Calculated properties

Compound	Symmetry	Functional	Remark	Formation enthalpy [eV per atom]
Ba3SiS5	I4/mcm	r2SCAN+D3(BJ)	-	-2.11
Cu2ZnICl3	Cm	DFT-HSE06	-	-0.83
Ti2PdB2	Cmmm	SevenNet-0 (machine-learned potential)	doubtful: it relaxed to a cell whose proportions differ from the given one's by over 8%	-0.85
K3AuO2	Ibam	DFT (LDA)	-	-1.29
Ca4Ni	Pm-3m	MS2	-	0.06
MgY2O4	Fd-3m	MACE-MPA-0 (machine-learned potential)	-	-3.30
Ta2Ru2CN3	Pmm2	SCAN	doubtful: it includes the strain energy of another functional's geometry	-0.28
Sr2Ca2As2S	I4/mmm	r2SCAN-L	-	-1.45
NbNiCuAl	P63mc	DFT-PBEsol	-	-0.30
Ga2SeS2	Cm	r2SCAN+D4	-	-0.80
TaNbRh2In	Cmcm	PET-OMat-S (machine-learned potential)	-	-0.39
KRbAuBr3Cl	Pm	DFT-PBEsol	-	-1.22